Calculated properties

Calculations on the aqueous conversion of [Hf(C9H6NO)(OH)3(H2O)] (distorted octahedral, singlet, ligand bound by 1 phenolic O and 1 ring N) to [Hf(C9H7NO)(OH)4(H2O)] (octahedral, singlet, ligand bound by 1 phenolic O, protonated at ring N) (balanced by liquid water; ligand, in any protonation state: 8-hydroxyquinolinate) with r2SCAN-D4/SMD//B3LYP-D4 with no outer waters (remark: not checked against measurements) yield a standard Gibbs energy change at 25 °C of 17.9 kJ/mol. With r2SCAN-D4/SMD//B3LYP-D4 with no outer waters, we obtain for the aqueous conversion of [TaO(C3H2O4)(OH)3]²⁻ (distorted octahedral, singlet, ligand bound by 2 carboxyl O) to [Ta(C3H2O4)(OH)5]²⁻ (octahedral, singlet, ligand bound by 1 carboxyl O) (balanced by liquid water; ligand, in any protonation state: malonate) (remark: not checked against measurements) a standard Gibbs energy change at 25 °C of 22.1 kJ/mol. Calculations on the aqueous conversion of [Hf(HPO4)2(OH)(H2O)2]⁻ (pentagonal bipyramidal, singlet, ligand bound by 4 phosphoryl O, protonated at phosphoryl O ×2) to [Hf(HPO4)(H2PO4)(OH)2(H2O)4]⁻ (dodecahedral, singlet, ligand bound by 2 phosphoryl O, protonated at phosphoryl O ×3) (balanced by liquid water; ligand, in any protonation state: phosphate) with ωB97M-V/SMD//B3LYP-D4 with 12 explicit outer waters and a learned potential's vibrations (remark: not checked against measurements; unsure by about 10 kJ/mol) yield a standard Gibbs energy change at 25 °C of 21.0 kJ/mol. With LC-ωPBE-D3(BJ)/SMD//B3LYP-D4 with no outer waters, we obtain for the aqueous conversion of [Mg(NO3)(OH)(H2O)4] (octahedral, singlet, ligand bound by 1 O) to [Mg(NO3)(OH)(H2O)3] (trigonal bipyramidal, singlet, ligand bound by 1 O) (balanced by liquid water; ligand, in any protonation state: nitrate) (remark: not checked against measurements) a standard Gibbs energy change at 25 °C of 6.7 kJ/mol. Calculations on the aqueous conversion of [Hf(C9H6NO)(OH)(H2O)5]²⁺ (dodecahedral, singlet, ligand bound by 1 phenolic O and 1 ring N) to [Hf(C9H7NO)(OH)2(H2O)4]²⁺ (capped trigonal prismatic, singlet, ligand bound by 1 phenolic O, protonated at ring N) (balanced by liquid water; ligand, in any protonation state: 8-hydroxyquinolinate) with PBE0-D3(BJ)/SMD//B3LYP-D4 with no outer waters (remark: not checked against measurements) yield a standard Gibbs energy change at 25 °C of -5.4 kJ/mol. With PBE0-D3(BJ)/SMD//B3LYP-D4 with no outer waters, we obtain for the aqueous conversion of [Ga(C5H7NO4)(H2O)3]⁺ (octahedral, singlet, ligand bound by 1 amine N and 2 carboxyl O) to [Ga(C5H8NO4)(OH)(H2O)3]⁺ (octahedral, singlet, ligand bound by 1 amine N and 1 carboxyl O, protonated at carboxyl O) (balanced by liquid water; ligand, in any protonation state: L-glutamate) (remark: not checked against measurements) a standard Gibbs energy change at 25 °C of 4.3 kJ/mol. Calculations on the aqueous conversion of [Ce(C2H3O2)2(H2O)6]²⁺ (bicapped square antiprismatic, singlet, ligand bound by 4 carboxyl O) to [Ce(C2H3O2)2(H2O)7]²⁺ (capped square antiprismatic, singlet, ligand bound by 2 carboxyl O) (balanced by liquid water; ligand, in any protonation state: acetate) with LC-ωPBE-D3(BJ)/SMD//B3LYP-D4 with no outer waters (remark: not checked against measurements) yield a standard Gibbs energy change at 25 °C of 19.3 kJ/mol. Calculations on the aqueous conversion of [Co(CH2N5)2(OH)(H2O)]⁻ (tetrahedral, quartet, ligand bound by 2 ring N) to [Co(CH2N5)2(OH)(H2O)2]⁻ (trigonal bipyramidal, quartet, ligand bound by 2 ring N) (balanced by liquid water; ligand, in any protonation state: 5-aminotetrazolate) with ωB97M-V/SMD//B3LYP-D4 with 12 explicit outer waters and a learned potential's vibrations (remark: not checked against measurements; unsure by about 10 kJ/mol) yield a standard Gibbs energy change at 25 °C of 1.0 kJ/mol. With ωB97M-V/SMD//B3LYP-D4 with 12 explicit outer waters and a learned potential's vibrations, we obtain for the aqueous conversion of [Si(C9H6NO)(OH)4]⁻ (trigonal bipyramidal, singlet, ligand bound by 1 phenolic O) to [Si(C9H6NO)(OH)4]⁻ (octahedral, singlet, ligand bound by 1 phenolic O and 1 ring N) (ligand, in any protonation state: 8-hydroxyquinolinate) (remark: not checked against measurements; unsure by about 10 kJ/mol) a standard Gibbs energy change at 25 °C of 4.0 kJ/mol. Calculations on the aqueous conversion of [CeF4(H2O)3]⁻ (distorted capped trigonal prismatic, doublet) to [CeF4(H2O)]⁻ (trigonal bipyramidal, doublet) (balanced by liquid water) with LC-ωPBE-D3(BJ)/SMD//B3LYP-D4 with no outer waters (remark: not checked against measurements) yield a standard Gibbs energy change at 25 °C of -27.8 kJ/mol. With ωB97M-V/SMD//B3LYP-D4 with no outer waters, we obtain for the aqueous conversion of [WCl2(OH)3(H2O)]⁻ (octahedral, triplet) to [WCl2(OH)3]⁻ (trigonal bipyramidal, triplet) (stoichiometry completed with H₂O(l)) (remark: not checked against measurements) a standard Gibbs energy change at 25 °C of 0.0 kJ/mol. With PBE0-D3(BJ)/SMD//B3LYP-D4 with no outer waters, we obtain for the aqueous conversion of [Zr(C7H3NO4)(OH)2(H2O)2] (pentagonal bipyramidal, singlet, ligand bound by 2 carboxyl O and 1 ring N) to [Zr(C7H3NO4)(OH)2(H2O)3] (dodecahedral, singlet, ligand bound by 2 carboxyl O and 1 ring N) (balanced by liquid water; ligand, in any protonation state: dipicolinate) (remark: not checked against measurements) a standard Gibbs energy change at 25 °C of 26.6 kJ/mol. Calculations on the aqueous conversion of [WO3(C2H4NO2)(C2H5NO2)]⁻ (distorted octahedral, singlet, ligand bound by 1 amine N and 2 carboxyl O, protonated at amine N) to [WO2(C2H4NO2)2(OH)]⁻ (octahedral, singlet, ligand bound by 2 amine N and 1 carboxyl O) (balanced by liquid water; ligand, in any protonation state: glycinate) with LC-ωPBE-D3(BJ)/SMD//B3LYP-D4 with no outer waters (remark: not checked against measurements) yield a standard Gibbs energy change at 25 °C of 12.0 kJ/mol. With r2SCAN-D4/SMD//B3LYP-D4 with no outer waters, we obtain for the aqueous conversion of [Zr(C5H7O2)2(H2O)4]²⁺ (square antiprismatic, singlet, ligand bound by 4 carbonyl O) to [Zr(C5H7O2)2(H2O)3]²⁺ (capped trigonal prismatic, singlet, ligand bound by 4 carbonyl O) (balanced by liquid water; ligand, in any protonation state: acetylacetonate) (remark: not checked against measurements) a standard Gibbs energy change at 25 °C of 11.0 kJ/mol. With r2SCAN-D4/SMD//B3LYP-D4 with no outer waters, we obtain for the aqueous conversion of [Hf(C4H2O4)(OH)2(H2O)5] (dodecahedral, singlet, ligand bound by 1 carboxyl O) to [Hf(C4H3O4)(OH)3(H2O)2] (octahedral, singlet, ligand bound by 1 carboxyl O, protonated at carboxyl O) (balanced by liquid water; ligand, in any protonation state: maleate) (remark: not checked against measurements) a standard Gibbs energy change at 25 °C of -9.3 kJ/mol. With LC-ωPBE-D3(BJ)/SMD//B3LYP-D4 with no outer waters, we obtain for the aqueous conversion of [Co(C6H18N4)(H2O)2]²⁺ (octahedral, quartet, ligand bound by 4 amine N) to [Co(C6H18N4)(H2O)]²⁺ (trigonal bipyramidal, quartet, ligand bound by 4 amine N) (balanced by liquid water; ligand, in any protonation state: triethylenetetramine) (remark: not checked against measurements) a standard Gibbs energy change at 25 °C of -3.3 kJ/mol. Calculations on the aqueous conversion of [Pb(C3H4N2)2(H2O)4]²⁺ (distorted pentagonal pyramidal, singlet, ligand bound by 2 ring N, protonated at ring N ×2) to [Pb(C3H4N2)2(H2O)3]²⁺ (square pyramidal, singlet, ligand bound by 2 ring N, protonated at ring N ×2) (balanced by liquid water; ligand, in any protonation state: pyrazole) with r2SCAN-D4/SMD//B3LYP-D4 with no outer waters (remark: not checked against measurements) yield a standard Gibbs energy change at 25 °C of -9.8 kJ/mol. Calculations on the aqueous conversion of [Ba(C6H6O7)(H2O)8] (bicapped square antiprismatic, singlet, ligand bound by 1 alcohol OH and 1 carboxyl O, protonated at carboxyl O and coordinated alcohol O) to [Ba(C6H6O7)(H2O)7] (capped square antiprismatic, singlet, ligand bound by 2 carboxyl O, protonated at alcohol O and carboxyl O) (balanced by liquid water; ligand, in any protonation state: citrate) with ωB97M-V/SMD//B3LYP-D4 with 12 explicit outer waters and a learned potential's vibrations (remark: not checked against measurements; unsure by about 10 kJ/mol) yield a standard Gibbs energy change at 25 °C of 13.0 kJ/mol. Calculations on the aqueous conversion of [Fe(CN)2(H2O)4]⁺ (octahedral, doublet, ligand bound by 2 C) to [Fe(CN)2(H2O)4]⁺ (octahedral, sextet, ligand bound by 2 C) (ligand, in any protonation state: cyanide) with ωB97M-V/SMD//B3LYP-D4 with no outer waters (remark: not checked against measurements) yield a standard Gibbs energy change at 25 °C of -9.0 kJ/mol. With r2SCAN-D4/SMD//B3LYP-D4 with no outer waters, we obtain for the aqueous conversion of [Ag(C3H3O4)(H2O)2] (distorted T-shaped, singlet, ligand bound by 1 carboxyl O, protonated at carboxyl O) to [Ag(C3H3O4)(H2O)] (linear, singlet, ligand bound by 1 carboxyl O, protonated at carboxyl O) (balanced by liquid water; ligand, in any protonation state: malonate) (remark: not checked against measurements) a standard Gibbs energy change at 25 °C of -0.9 kJ/mol. Calculations on the aqueous conversion of [Hg(C10H12N2O8)(H2O)]²⁻ (distorted capped trigonal prismatic, singlet, ligand bound by 2 amine N and 4 carboxyl O) to [Hg(C10H12N2O8)]²⁻ (octahedral, singlet, ligand bound by 2 amine N and 4 carboxyl O) (balanced by liquid water; ligand, in any protonation state: ethylenediaminetetraacetate) with r2SCAN-D4/SMD//B3LYP-D4 with no outer waters (remark: not checked against measurements) yield a standard Gibbs energy change at 25 °C of 3.4 kJ/mol. With PBE0-D3(BJ)/SMD//B3LYP-D4 with no outer waters, we obtain for the aqueous conversion of [Fe(C2H8N2)2(H2O)2]²⁺ (octahedral, quintet, ligand bound by 4 amine N) to [Fe(C2H8N2)2(H2O)2]²⁺ (octahedral, singlet, ligand bound by 4 amine N) (ligand, in any protonation state: ethylenediamine) (remark: not checked against measurements) a standard Gibbs energy change at 25 °C of 97.6 kJ/mol. Calculations on the aqueous conversion of [Pt(C2O4)(OH)2(H2O)2] (octahedral, singlet, ligand bound by 2 carboxyl O) to [Pt(C2HO4)(OH)3(H2O)2] (octahedral, singlet, ligand bound by 1 carboxyl O, protonated at carboxyl O) (balanced by liquid water; ligand, in any protonation state: oxalate) with PBE0-D3(BJ)/SMD//B3LYP-D4 with no outer waters (remark: not checked against measurements) yield a standard Gibbs energy change at 25 °C of 29.3 kJ/mol. Calculations on the aqueous conversion of [Fe(C4H5O6)(H2O)4]⁺ (octahedral, quintet, ligand bound by 1 alcohol OH and 1 carboxyl O, protonated at alcohol O, carboxyl O and coordinated alcohol O) to [Fe(C4H5O6)(H2O)5]⁺ (octahedral, quintet, ligand bound by 1 carboxyl O, protonated at alcohol O ×2 and carboxyl O) (balanced by liquid water; ligand, in any protonation state: L-tartrate) with ωB97M-V/SMD//B3LYP-D4 with 12 explicit outer waters and a learned potential's vibrations (remark: not checked against measurements; unsure by about 10 kJ/mol) yield a standard Gibbs energy change at 25 °C of 17.0 kJ/mol.